formula	symmetry	method	remark	result
CsKLi2ZrS4	P2	DFT-r2SCAN	-	calculated direct band gap 3.443 eV
Al4NP2Sb	P-4m2	DFT-HSE06	-	calculated VBM–CBM gap 0.8 eV
CdTl2SiSe4	I-42m	SOGGA11	doubtful: it relaxed to a cell whose proportions differ from the given one's by over 8%	mean atomic volume 40 Å^3/atom
ordered Al0.25In0.5Ga0.25P0.25Sb0.75	Pm	DFT-PBEsol	-	bulk elastic modulus 50 GPa
Lu4CS2	Cmmm	DFT-PBEsol	-	formation energy per atom -1.3 eV per atom
MgAl2Se4	I-42m	r²SCAN+D4	-	mean atomic volume 25 Å^3/atom
Ag3Te2	P-3m1	PET-OMAD-S (machine-learned potential)	-	frequency of the lowest Γ-point optical mode (negative values denote imaginary frequencies) 65.69 1/cm
MgInAlTe4	I-4	HLE17	doubtful	harmonic mean of the directional hole effective masses 1.670 m0